First-principles data

| formula | space group | case | functional | remark | Y 3d initial-state CLS vs. Y_La (q = 0) [eV] |
|---|---|---|---|---|---|
| hexagonal La2O3 | P-3m1 | Y-vacancy pair (Y_{La}–Vac_{O}), charge 0, on the O site with 6 La at 2.73 Å, atom: Y with 6 O at 2.22 to 2.80 Å, part of the defect | r²SCAN ΔSCF | such values missed their lab check, which had only other elements | -0.13 |